We ran LDA on Al2Ga3NP4(010) [Cm] (d_slab = 7.5 Å) and found that its valence band maximum below the vacuum level is 5.74 eV.

When LaScP [I4/mmm] is calculated with optB88-vdW, the density of states within about 0.4 eV of the Fermi energy is 1.186 states/eV per atom.

When Al8Pt7Ru [Pm-3m] is calculated with PBEsol+DMFT, the largest screened d-shell local moment in the paramagnetic phase is 0.224 Bohr magnetons, the instantaneous d-shell moment (maximum over sites) is 1.376 Bohr magnetons and the QP mass enhancement is 1.072.

When a neutral Sc vacancy in Sc2TiZnN [P4/mmm] (30-atom cell) is calculated with BLYP, the density of states within about 0.4 eV of the Fermi energy is 0.776 states/eV per atom.

When an atomically thin sheet of MoWS3Se [Pmn2_1] (2 ML) is calculated with HSE06+D3, the computed energy gap is 1.80 eV.

When Mo2NbTa(110) [P4/mmm] (d_slab = 9.0 Å) is calculated with HSEsol+SOC, the work function φ is 4.72 eV.

When the (100) surface of ZrNb2C2 [Immm] (6.4 Å film) is calculated with HSE06, the density of states within about 0.2 eV of the Fermi energy is 0.246 states/eV per atom.

When a neutral Ru vacancy defect in FeRu3La2 [R-3m] (24 atoms per supercell) is calculated with r2SCAN, the density of states within about 0.4 eV of the Fermi energy is 0.899 states/eV per atom, the spin polarisation in the vicinity of the Fermi level is -19.12 %, the total spin moment ms of the cell is 13.24 Bohr magnetons and the highest spin moment of any atom is 3.045 Bohr magnetons.